Ti₂VSi₂Ge [#65] by r²SCAN -> lattice constant a 3.551 Å, lattice constant b 4.313 Å, lattice constant c 11.20 Å, density 5.333 g/cm³, mean distance to the nearest neighbour 2.548 Å, shortest distance between two atoms 2.494 Å
potassium molybdenum telluride KMo₃Te₃ [#176] by r²SCAN-L -> energy of formation -0.57 eV/atom
magnesium cadmium selenide MgCd₄Se₅, thin film exposing the (010) face, approximately 9 Å thick, {110} in cubic notation, with sulfur replacing the outermost selenium by GGA-PBEsol -> mean distance to the nearest neighbour 2.488 Å, height between the outermost atoms 6.486 Å, distance from a replaced site to the nearest atom of the rest of the film 2.411 Å
intermetallic Sc₃Co₂Zn(101) surface [#123], film thickness 11.8 Å by MACE-MPA-0 (machine-learned potential) -> surface energy 1.72 J/m2
V3Al [Pm-3n], Bi substituting for Al, 1 in 8 by r²SCAN -> density of states within about 0.4 eV of the Fermi level 1.166 states/eV per atom, spin polarisation near the Fermi level -17.73 %, largest spin moment on one atom 0.538 μB
titanium arsenide Ti₄As₃ [#220], neutral titanium monovacancy (VTi), 28-atom simulation cell, As-rich chemical potentials by r²SCAN -> defect formation energy -0.38 eV
Cd2OSe [Cmc21] by GGA-PBEsol -> volume 19.9 Å³/atom
face-centered cubic platinum, substitutional niobium impurity (NbPt), dopant: Nb, 6.25% by r²SCAN -> lattice constant a 3.947 Å, mean distance from the doped site to its 12 nearest neighbours 2.765 Å, change in volume per atom 0.529 %
CuAlTe2 [I-42d], Pd substituting for Al, 1 in 8 by MACE-MPA-0+D3(BJ) (machine-learned potential) -> substitution energy 1.18 eV
lead tin selenide PbSnSe₂ [#129], (100) face, film thickness 4.4 Å by r²SCAN -> surface energy 0.18 J/m2
intermetallic CaCuAl [#139], neutral aluminum interstitial (Alᵢ), 30-site supercell by HSE -> density of states within about 0.4 eV of the Fermi level 0.267 states/eV per atom
intermetallic CsSnBi [#186] by r²SCAN -> lattice constant a 4.622 Å, lattice constant c 14.30 Å, density 5.782 g/cm³, mean distance to the nearest neighbour 3.311 Å, shortest distance between two atoms 3.024 Å